Crystal  Symmetry  Case  Functional  Remark  Result  experiment
CdF2  I4/mmm  biaxially strained by -1.2% in the (001) plane  DFT (PBEsol)  doubtful  lattice constant c 5.436 Å  -
GaAl2  P-3m1  Ge substituting for Ga, 1 in 9  DFT (PBEsol)  doubtful  lattice constant c 7.023 Å  -
ordered W0.5Mo0.5Te2  P-6m2  Bi_Te (next to 3 W), site fraction 1/16  rev-vdW-DF2  doubtful  lattice constant c 14.16 Å  -
ordered Li3OCl0.5Br0.5  P4/mmm  Mg_Li (site 2 of 3), site fraction 1/18  DFT (r2SCAN)  -  lattice constant c 7.810 Å; mean distance from the doped site to its 2 nearest neighbours 1.965 Å; change in volume per atom 4.804 %  -
AgO4I  I-42m  Se substituting for I, 1 in 4  r2SCAN+D3(BJ)  doubtful  lattice constant c 6.940 Å; mean distance from the doped site to its 4 nearest neighbours 1.666 Å  -
K6Cl5Br  C2/m  S_Cl (site 1 of 3), with 20% sulfur  DFT (PBEsol)  doubtful  lattice constant c 7.795 Å  -
VMnO3  R3c  -  DFT (r2SCAN)  doubtful: two programs disagree under PBEsol  lattice constant c 13.69 Å; mean distance from V to its 6 nearest neighbours 1.997 Å  -
Au2Ag  Immm  Ga_Au, with 25% gallium  DFT (PBEsol)  doubtful  lattice constant c 8.530 Å; change in volume per atom -0.972 %  -
low cristobalite (SiO2)  -  -  DFT (PBEsol)  doubtful  lattice constant c 6.976 Å  a = 4.973, c = 6.927 Å (low cristobalite, from used silica brick, X-ray diffraction)
15R-ZnS  -  Ga_Zn (site 3 of 5), with 20% gallium  DFT (PBEsol)  doubtful  lattice constant c 46.02 Å  -
ordered In0.75Ga0.25Te0.25Se0.75  P3m1  Si_In (next to 1 In and 3 Te), site fraction 1/12  PBE+D3(BJ)  doubtful  lattice constant c 16.52 Å  -
In2CaSi2  P4mm  Pb_In (site 1 of 2), with 25% lead  DFT (PBEsol)  -  lattice constant c 7.034 Å; mean distance from the doped site to its 10 nearest neighbours 3.186 Å; change in volume per atom 3.313 %  -